cubic La2O3, holes | r2SCAN + SOC | thermoelectric power (TEP) at 600 K with doping of 1e+18 per cubic centimetre 734 uV/K | thermoelectric power (TEP) at 600 K with doping of 1e+19 per cubic centimetre 536 uV/K | thermoelectric power (TEP) at 600 K with doping of 1e+20 per cubic centimetre 340 uV/K | thermoelectric power (TEP) at 600 K with doping of 1e+21 per cubic centimetre 158 uV/K
Ag2CdGeS4 in Pmn21 | DFT-r2SCAN | Cd rms displacement ⟨u²⟩^(1/2) per Cartesian component at 0 K 4.9 pm | Cd rms displacement ⟨u²⟩^(1/2) per Cartesian component at room temperature 14.4 pm
Bi2O3 in P63mc | r2SCAN + SOC | Seebeck coefficient Sa of the undoped material at 900 K -910 uV/K | intrinsic Seebeck coefficient along the c axis at 900 K 68 uV/K
orthorhombic Pd2Al in Pnma | DFT-r2SCAN | rms displacement of Pd along the a axis at 298 K 0.079 Å | b-axis RMS displacement of Pd at 298 K 0.076 Å | rms thermal displacement of Pd atoms parallel to c at 298 K 0.078 Å | rms displacement of Al along the a axis at 298 K 0.098 Å | b-axis RMS displacement of Al at 298 K 0.079 Å | rms thermal displacement of Al atoms parallel to c at 298 K 0.085 Å
LaInOSe2 in Aem2 | DFT-r2SCAN | refractive index na (E ∥ a) 2.695 | refractive index for light polarized along the b axis 2.744 | n (E ∥ c) 2.672
triclinic BaY2Si2O7F2 in P-1, at 300 K | DFT-r2SCAN | cutoff frequency for 50% of the phonon heat transport in 100 nm grains 61 cm-1 | cutoff frequency for 90% of the phonon heat transport in 100 nm grains 241 cm-1
scheelite-type PrAsO4, holes | r2SCAN + SOC (remark: The holes are so heavy that they may hop rather than move in bands, which the calculation assumes) | max. power factor/τ (T = 300 K) 19 ×10¹⁰ W/(m K² s) | max. power factor/τ (T = 600 K) 27 ×10¹⁰ W/(m K² s) | max. power factor/τ (T = 900 K) 30 ×10¹⁰ W/(m K² s)
monoclinic MgHg2Te3 in Cc | r2SCAN and r2SCAN+rVV10 | maximum polar-mode LO frequency ωLO 263 cm-1
tetragonal AgBO2 in I-42d | DFT-r2SCAN | single-axis rms displacement u_rms (Ag, 298 K) 0.086 Å | single-axis rms displacement u_rms (B, 298 K) 0.065 Å | single-axis rms displacement u_rms (O, 298 K) 0.074 Å
tetragonal MnIrZn2 in I4/mmm | DFT-PBEsol | current-weighted carrier mean free path ℓ (300 K) 15 nm | transport spin polarization P (majority minus minority) 69 %
monoclinic GdBiO4 in P21/c, at 300 K | DFT-r2SCAN | lattice thermal conductivity κL in the a direction 2.2 W m⁻¹ K⁻¹ | b-axis lattice thermal conductivity 3.4 W m⁻¹ K⁻¹ | phonon thermal conductivity parallel to c 3.7 W m⁻¹ K⁻¹
monoclinic BiGeF7 in P21 | DFT-r2SCAN | refractive index for light polarized along the b axis 1.587 | refractive index n for polarisation along θ = 59° from z, φ = 180° from x 1.590 | refractive index n for polarisation along θ = 31° from z, φ = 0° from x 1.603
tetragonal CaZnNiF6 in P42nm | DFT-HSE06 | high-frequency dielectric constant ε∞ 2.21 | index of refraction (n) 1.49 | n_max − n_min 0.030 | sub-bandgap reflectance 0.038 | electronic polarizability 7.86 Å³ per formula unit
δ′-SrSiO3, at 600 K | DFT-r2SCAN | 50% quantile of the κL-weighted phonon frequency distribution 55 cm-1 | 90% quantile of the κL-weighted phonon frequency distribution 210 cm-1
Mg3In2Se6 in R3 | r2SCAN+rVV10 | constant-volume specific heat (Cv, 298 K) 0.330 J/g·K
4H-AlN in P63mc, conduction-band electrons | r2SCAN + SOC | thermoelectric power (TEP) at 600 K with doping of 1e+18 per cubic centimetre -577 uV/K | thermoelectric power (TEP) at 600 K with doping of 1e+19 per cubic centimetre -380 uV/K | thermoelectric power (TEP) at 600 K with doping of 1e+20 per cubic centimetre -193 uV/K | thermoelectric power (TEP) at 600 K with doping of 1e+21 per cubic centimetre -67 uV/K